{"compound": "bare Ru(0001) surface", "system": "reaction HfCl4 → HfCl3* + Cl* at a full inhibitor layer of benzotriazole (bound by benzotriazole → C6H5N3*; 1.9 per nm²), less one molecule per cell,, 1.57 nm² cell, gas at 10 Pa", "method": "transition-state theory on r2SCAN+rVV10", "remark": "not checked against measurements; with estimated vibrations", "Arrhenius activation energy for reaction from the adsorbed state (250 °C) [eV]": 0.12, "lg(A/s⁻¹) for the forward reaction of the adsorbed reactant, T = 250 °C": 13.1, "lg(k/s⁻¹) for the reaction starting from the adsorbed state, 250 °C": 12.0, "common logarithm of the rate coefficient for the reverse process (per second) at 250 °C": 12.2, "log10 of the site-normalized forward reaction rate in s⁻¹ at 250 °C, treating the reaction as irreversible": 4.1}
{"compound": "amorphous indium gallium zinc oxide with an atomic ratio of In:Ga:Zn = 1:3:2", "system": "O atom (bonded to 2 In and 1 Ga; 3.40 Å from the defect) at interstitial H (charge -1; as a hydroxyl; nearest metals Zn at 2.6 Å, Ga at 2.6 Å, Ga at 2.7 Å, In at 3.3 Å and In at 3.3 Å)", "method": "r²SCAN", "remark": "such values missed their lab check; a learned potential made the glass; metals trap two of the electrons, and in HSE06 such forms are almost never as stable as charge +1", "¹⁷O quadrupole coupling C_Q (eQV_zz/h) [MHz]": 3.75, "EFG tensor asymmetry": 0.29}
{"compound": "indium zinc oxide (amorphous, 2 In per 1 Zn)", "system": "O atom (bonded to 3 In and 1 Zn; to 3 In without the defect; 3.58 Å from the defect) at an O vacancy (charge +2; the missing O was bonded to 3 In; nearest metals In at 2.2 Å, In at 2.2 Å, In at 2.8 Å, In at 3.3 Å and In at 3.6 Å)", "method": "LAK on r2SCAN geometries", "remark": "such values missed their lab check; a learned potential made the glass; includes a lasting rearrangement of the glass", "¹⁷O quadrupole coupling C_Q (eQV_zz/h) [MHz]": -2.42}
{"compound": "silver at the Σ13 (510)[001] symmetric tilt boundary of face-centered cubic Cu", "system": "one solute atom per 0.98 nm²", "method": "GGA-PBEsol", "remark": "only its sign in r2SCAN was checked against measurements", "effect of solute on work of separation, per solute atom, Rice-Wang (positive = cohesion-enhancing, negative = embrittling), without solute rearrangement to other surface sites [eV]": 0.20}
{"compound": "monoclinic O2Zr", "system": "titanium atom occupying a zirconium lattice site, in its lowest form at each charge", "method": "r²SCAN", "remark": "not checked against measurements", "lowest principal elastic dipole moment at charge 0 (positive sign: defect expands the lattice) [eV]": -9.9, "intermediate eigenvalue of the elastic dipole tensor in charge state 0 (positive for lattice expansion) [eV]": -6.6, "P1 in the 0 charge state (elastic dipole principal values ordered P1 ≥ P2 ≥ P3, positive for dilatation of the crystal) [eV]": -4.7}
{"compound": "gas-phase reaction SbH2(NH2) → SbH + NH3", "method": "ωB97M-V//PBE0-D3(BJ)", "remark": "not checked against measurements", "reaction enthalpy at 298 K [kJ mol⁻¹]": 65.4, "Gibbs free energy of reaction at 298 K and 1 bar [kJ mol⁻¹]": 30, "Gibbs free energy of reaction at 500 K and 1 bar [kJ mol⁻¹]": 5, "Gibbs free energy of reaction at 700 K and 1 bar [kJ mol⁻¹]": -18}
{"compound": "amorphous indium gallium zinc oxide with an atomic ratio of In:Ga:Zn = 1:3:6", "system": "O atom (bonded to 1 In and 3 Zn at 1.93 to 2.20 Å), defect-free, quenched sample 2", "method": "HSE06 on r2SCAN geometries", "remark": "such values missed their lab check; a learned potential made the glass", "¹⁷O quadrupole coupling C_Q (eQV_zz/h) [MHz]": -2.16}
{"compound": "gas-phase negative ion formation via e⁻ + PdOBr → PdBr⁻ + O", "method": "ωB97M-V//ωB97X-D3(BJ)", "remark": "not checked against measurements", "thermochemical reaction threshold ΔE(0 K) [eV]": 0.08}
{"compound": "amorphous HfO2 with 6.7 OH per 100 Å² of surface", "system": "(1,3-cyclohexadiene)(p-cymene)ruthenium adsorbed, 1.19 nm² cell", "method": "optB88-vdW//r2SCAN+rVV10", "remark": "not checked against measurements; one patch of a glass that a learned potential made", "molecular E_ads, negative for exothermic adsorption [eV]": -1.60}
{"compound": "surface-bound SiH2F2 on silicon-terminated NbSi2(10-12)", "method": "detailed balance with unit sticking on optB88-vdW//rev-vdW-DF2", "remark": "the same calculation in rev-vdW-DF2 missed its lab check on binding energies; some starts fell apart, so it may be short-lived", "log10 of the rate constant for desorption in s⁻¹ at 200 °C": 9.7, "log10 of the rate constant for desorption in s⁻¹ at 300 °C": 11.0, "log10 of the rate constant for desorption in s⁻¹ at 400 °C": 11.8}
{"compound": "GaInO4Zn", "space_group": "P2/m, monoclinic", "system": "selenium atom occupying an oxygen lattice site, with its cations ordered, on the O site with 1 Ga + 3 In neighbours at a mean 2.15 Å, net spin 1 μB at charge +3 and 0 μB at charge +2, in a metastable form at charge +2", "method": "HISS", "remark": "it has rearranged away from the named sites; one charge is never the lowest (negative U); an unsure charge correction; such values missed their lab check", "E_rel (q = +3, from the q = +2 geometry) [eV]": 1.08, "E_rel (q = +2, from the q = +3 geometry) [eV]": 1.94}
{"compound": "additional copper atom in the amorphous Na2Si2O5 matrix", "system": "charge +2, Fermi level at mid-gap, mean over cells' lowest sites", "method": "r2SCAN+rVV10 on r2SCAN geometries", "remark": "not checked against measurements; a learned potential made the glass", "solution energy referenced to bulk Cu [eV]": 2.02, "solution energy relative to a free Cu atom [eV]": -2.11}
{"compound": "gas-phase addition reaction of MoO2I2 with SiH2Cl2 giving MoO(SiH2ClO)ClI2", "method": "ωB97X-D3(BJ)", "entropy of reaction at 298 K and 1 bar [J/(mol K)]": -169.9, "ΔZPE of reaction [kJ mol⁻¹]": 3.7}
{"compound": "β-N4Si3", "system": "carbon atom occupying a silicon lattice site, charge -2, C1 symmetry", "method": "r²SCAN", "remark": "the defect has a further local mode, which wasn't calculated", "⟨d(C–N)⟩ over 3 N neighbors of the defect C [Å]": 1.519, "net μ_spin [μ_B]": 0}
{"compound": "[Ru(HO2)(H2O)5]²⁺ in aqueous solution", "system": "octahedral, doublet, ligand bound by 1 O, protonated at O; ligand, in any protonation state: peroxide", "method": "ωB97M-V/SMD//B3LYP-D4 with 12 explicit outer waters", "net IAO charge on the outer-sphere waters [e]": 0.71}
{"compound": "the reaction MoOCl4* → MoCl4* + O* on Mo(110) precovered with 7.1 CH3 per nm²", "system": "1.12 nm² cell", "method": "r2SCAN+rVV10//rev-vdW-DF2", "remark": "the same calculation in rev-vdW-DF2 missed its lab check on clean surfaces' barriers; the layer rearranges into a higher form than its reference, and a lower one may exist; the barrier may be too high, as the path starts above the reactants' lowest state", "ETS − EIS, with the adsorbed reactant as initial state [eV]": 0.83}
{"compound": "N adatom on clean Co(0001)", "system": "coverage 1.19 per nm²", "method": "r2SCAN+rVV10", "remark": "this method missed its lab check", "adsorption energy, defined as E(adsorbate/surface) − E(surface) − E(free adsorbate) [eV]": -4.99, "adsorption energy E_ads, with ½ E(N2) as the adsorbate reference [eV]": -0.20}
{"compound": "interstitial-type H defect near the boundary of non-crystalline Al2O3 on non-crystalline InGa3Zn2O8", "system": "0.6 Å into the amorphous InGa3Zn2O8 from interface 1, bonded to 1 O at charge +1, bonded to 1 Zn at charge -1", "method": "HSE", "remark": "one site in one model; its depth differs with its charge", "M_tot (spin) for charge state +1 [μ_B]": 0.00, "H–O bond length, the shortest bond of the H atom, in charge state +1 [Å]": 0.978, "intrinsic atomic orbital (IAO) partial charge of H in charge state +1 [e]": 0.38}
{"compound": "cubic Y2O3", "space_group": "Ia-3", "system": "Ge on Y's site, in its lowest form at each charge", "method": "HSE", "remark": "not checked against measurements", "lowest principal value of the defect elastic dipole, q = -1, Fermi energy at the valence-band maximum (expansion positive) [eV]": 3.1, "middle principal elastic dipole moment at charge -1, Fermi level at VBM (sign convention: positive expands the crystal) [eV]": 5.5, "largest elastic dipole eigenvalue at charge -1, Fermi energy at the valence-band maximum (positive if the lattice expands) [eV]": 7.7}
{"compound": "Ir", "space_group": "Fm-3m, cubic", "system": "ledge along [011] on the (100)-oriented surface, unreconstructed, one layer high", "method": "GGA-PBEsol", "remark": "not checked against measurements; not converged with the slab's thickness or the k-mesh; fitted to a few narrow terraces", "step-step interaction coefficient A (energy per unit length A/w², terrace width w) [meV Å]": 317}
{"compound": "aqueous cleavage of the Hf-N bond of Hf(NH2)3-NHHf(NH2)3 (a cluster model of a nitrogen-rich nitride of Hf) by H2O2 (keeping its O-O bond)", "system": "3 further explicit waters, etchant at 1 mol/L, a path on which the metal first binds the new group", "method": "LC-ωPBE-D3(BJ)/SMD//B3LYP-D4", "remark": "this method missed its lab check; in ωB97M-V/SMD it lies below a neighboring minimum, so is no barrier from that side; includes the metal's uptake of water; the metal may hold too few waters; forms with a further bridge, which can be much lower, were left out", "free energy of the third transition state (Hf-N bond breaking) with respect to the isolated reactants at 25 °C [kJ mol⁻¹]": -455.4}
{"compound": "Cl_O defect in a-In-Ga-Zn-O with a cation ratio of In:Ga:Zn = 5:1:6", "system": "at an O site originally bonded to Zn at 1.94 Å, Zn at 1.97 Å, Zn at 2.03 Å, In at 2.10 Å, Fermi level at the conduction band minimum, against ½Cl2 and ½O2", "method": "DD-PBE0", "remark": "a learned potential made the glass; not checked against measurements; one site in one model", "formation energy in charge state +1 [eV]": 1.67}
{"compound": "amorphous Al2O3 with 7.2 OH per 100 Å² of surface", "system": "reaction aniline → NHPh* + H* (by N-H scission), 1.11 nm² cell, gas at 10 Pa", "method": "transition-state theory on rev-vdW-DF2//r2SCAN+rVV10", "remark": "this method missed its lab check on sticking probabilities; one patch of a glass that a learned potential made; other bonds change too; the product can fall back, so it assumes a further step that takes 1 s; the slab has a lower form; with estimated vibrations", "log10 of the site-normalised net rate (s⁻¹) at 150 °C, parallel reactions not considered": -7.6, "log10 of the site-normalised net rate (s⁻¹) at 250 °C, parallel reactions not considered": -8.4, "log10 of the site-normalised net rate (s⁻¹) at 350 °C, parallel reactions not considered": -9.4, "log10 of the site-normalised net rate (s⁻¹) at 450 °C, parallel reactions not considered": -10.0}
{"compound": "an extra Al atom in hydrogenated amorphous carbon (a-C:H) with 36% H", "system": "charge +1, mean over cells' lowest sites", "method": "r²SCAN", "remark": "this method missed its lab check; the glass is a bond-switching model; charge or spin leaves the guest in some cells", "nearest-neighbor distance of Al [Å]": 2.12}
{"compound": "cubic diamond (C)", "system": "hydrogen in an interstitial position, neutral, 1 unpaired electron, 1e20 defects/cm³", "method": "HSE06 (partly with r2SCAN force constants) + T-matrix and Boltzmann transport", "remark": "the same calculation in r2SCAN missed its lab check; leaves out scattering by the defect's spin or reorientation; from a small supercell, whose images affect the defect strongly", "lattice thermal conductivity κL at room temperature with the defect modeled as a massless force-constant perturbation [W m-1 K-1]": 1400}
{"compound": "process LaO(g) + e⁻ → La(g) + O⁺(g) + 2e⁻", "method": "CCSD(T)//ωB97X-D3(BJ)", "remark": "not checked against measurements; includes a large, rough spin-orbit shift; spin-contaminated; an atom's spin-orbit lowering may be too small", "thermochemical reaction threshold ΔE(0 K) [eV]": 21.42}
{"compound": "amorphous indium gallium zinc oxide with an atomic ratio of In:Ga:Zn = 2:2:1", "system": "Ga atom (bonded to 4 O; 3.61 Å from the defect) at interstitial H (charge -1; as H on metal; nearest metals In at 1.8 Å, In at 2.1 Å, Ga at 3.3 Å, Zn at 3.4 Å and In at 3.6 Å)", "method": "HSE06 on r2SCAN geometries", "remark": "such values missed their lab check; a learned potential made the glass; usually not the lowest form at this charge; the sign means little, as η is near 1", "C_Q (e²qQ/h) of ⁷¹Ga [MHz]": 14.4}
{"compound": "C in place of one Si atom 2.8 Å below the Si/Ti-terminated C54-TiSi2(131) surface", "system": "axes a < b < c, C relaxes off the site", "method": "BEEF-vdW on rescaled rev-vdW-DF2 geometries", "remark": "the same calculation in rev-vdW-DF2 missed its lab check on pure metals", "energy cost of replacing one silicon atom by carbon, relative to gaseous CH4 less 2 H2 and to solid silicon [eV]": 3.88, "E_seg (vs. equivalent site 4.6 Å deep, negative when this site is preferred) [eV]": -0.34}
{"compound": "gallium zinc oxide (amorphous, 1 Ga per 1 Zn)", "system": "Zn atom (with a share of the trapped electrons; neighbours O at 1.92 and 1.93 Å; nearest metal Zn at 2.44 Å; 4.16 Å from the defect) at interstitial H (charge -1; as a hydroxyl; nearest metals Ga at 2.4 Å, Zn at 2.4 Å, Zn at 2.7 Å, Zn at 3.1 Å and Zn at 3.2 Å)", "method": "HSE06 ΔSCF on r2SCAN geometries", "remark": "not checked against measurements; a learned potential made the glass; metals trap two of the electrons, and in HSE06 such forms are almost never as stable as charge +1; includes a lasting rearrangement of the glass; without the cell's charged background, about 0.2 eV higher per unit of positive charge", "Zn 2p XPS binding energy shift vs. the mean over Zn atoms in the defect-free film [eV]": 0.43}
{"compound": "2H AlCu3 martensite", "method": "r2SCAN+rVV10//rev-vdW-DF2", "remark": "not checked against measurements", "formation free energy at 200 °C including harmonic vibrational contributions [eV per atom]": -0.201, "formation free energy at 300 °C including harmonic vibrational contributions [eV per atom]": -0.201, "formation free energy at 400 °C including harmonic vibrational contributions [eV per atom]": -0.200}
{"compound": "wurtzite AlN with 4.17% Sr and 4.17% Zr on the cation sublattice", "system": "stress-free, one quasi-random Al44Sr2Zr2N48 cell", "method": "GGA-PBEsol", "remark": "the same calculation in r2SCAN+rVV10 missed its lab check", "optical dielectric constant normal to the c-axis": 4.88, "high-frequency relative permittivity ε∞ along c": 5.11}
{"compound": "the reaction Al(CH3)ClF* → Al(CH3)F* + Cl* on Al/Ir-terminated IrAl(110)", "method": "harmonic transition-state theory on rev-vdW-DF2", "remark": "this method missed its lab check on barriers", "log10 of the forward rate coefficient in s⁻¹ at 200 °C": 9.4, "log10 of the forward rate coefficient in s⁻¹ at 300 °C": 10.0, "log10 of the forward rate coefficient in s⁻¹ at 400 °C": 10.5, "log₁₀(k_−1/s⁻¹), reverse step, per site with θ = 1 for each reacting adsorbate, T = 300 °C": 10.0, "common logarithm of the reaction probability per molecule striking the surface from the gas at 300 °C": 0.0}